First-principles data

Formula & Space group & System & Theory & Result \\
\hline
Fe3Co2Sn & P-3m1 & - & phonons alone in PBEsol, with the spins held in order, at 300 K & electron-phonon resistivity ρ_e-ph at T = 300 K 8.34 μΩ-cm; electron MFP for e-ph scattering ℓ_e-ph(300 K) 19.8 nm \\
RuSi & Pnma & spin-orbit: if heavy & phonons alone in r2SCAN, at 300 K & electron-phonon resistivity ρ_e-ph at T = 300 K 35.54 μΩ-cm; r2SCAN electron mean free path at 300 K, including any spin-orbit correction 4.2 nm \\
Co9Ge8Sn & P-6m2, #187 & spin-orbit: if heavy & the Boltzmann equation for a metal (on r2SCAN's electron-phonon coupling, with PBEsol's spin-orbit correction) & electron-phonon resistivity ρ_e-ph at T = 300 K 9.75 μΩ-cm; phonon-limited resistivity at 300 K along the most conductive direction (r2SCAN, with any spin-orbit correction) 3.54 μΩ-cm; resistivity anisotropy ρ_max/ρ_min (r2SCAN, with any spin-orbit correction) 22.58; r2SCAN electron mean free path at 300 K, including any spin-orbit correction 12.9 nm; Drude momentum relaxation time of electrons at 300 K in r2SCAN, with any spin-orbit coupling correction included 21.2 fs; ρ(300 K) for 8 nm × 8 nm wire (r2SCAN, SOC-corrected where applicable) 5.3 μΩ-cm \\
Ti3Mo4C7 & R-3m & spin-orbit: if heavy & phonons alone in r2SCAN, at 300 K & electron-phonon resistivity ρ_e-ph at T = 300 K 65.65 μΩ-cm; r2SCAN electron mean free path at 300 K, including any spin-orbit correction 8.7 nm \\